We ran r2SCAN on hexagonal Laves phase WBe2 and found that its mean Bader atomic volume of tungsten is 21.8 Å^3 and its mean Bader atomic volume of beryllium is 4.7 Å^3.
We ran r2SCAN on TiAu3Zn5 [P63/mcm, hexagonal] and found that its mean Bader atomic volume of titanium is 11.2 Å^3, its mean Bader atomic volume of gold is 21.9 Å^3 and its mean Bader atomic volume of zinc is 12.6 Å^3.
When Y3Al3Si2 [Cmcm, orthorhombic] is calculated with r2SCAN, the mean Bader atomic volume of yttrium is 17.1 Å^3, the mean Bader atomic volume of aluminum is 17.6 Å^3 and the mean Bader atomic volume of silicon is 32.0 Å^3.
We ran r2SCAN on CaNi3As2 [C2/m, monoclinic] and found that its mean Bader atomic volume of calcium is 12.4 Å^3, its mean Bader atomic volume of nickel is 12.9 Å^3 and its mean Bader atomic volume of arsenic is 19.0 Å^3.
When SrBiInCl6 [P-31c, trigonal] is calculated with r2SCAN+rVV10, the mean Bader atomic volume of strontium is 19.1 Å^3, the mean Bader atomic volume of bismuth is 20.4 Å^3, the mean Bader atomic volume of indium is 31.6 Å^3 and the mean Bader atomic volume of chlorine is 36.2 Å^3.
When Y12Co5Sb [Immm] is calculated with r2SCAN, the mean Bader atomic volume of yttrium is 20.5 Å^3, the mean Bader atomic volume of cobalt is 28.4 Å^3 and the mean Bader atomic volume of antimony is 46.6 Å^3.
When ordered W0.75Mo0.25 [Cmcm, orthorhombic] is calculated with r2SCAN, the mean Bader atomic volume of tungsten is 16.2 Å^3 and the mean Bader atomic volume of molybdenum is 14.8 Å^3.
When Na2Cd(SO4)2 [C2/c, monoclinic] is calculated with r2SCAN, the mean Bader atomic volume of sodium is 8.7 Å^3, the mean Bader atomic volume of cadmium is 14.0 Å^3, the mean Bader atomic volume of sulfur is 3.5 Å^3 and the mean Bader atomic volume of oxygen is 15.4 Å^3.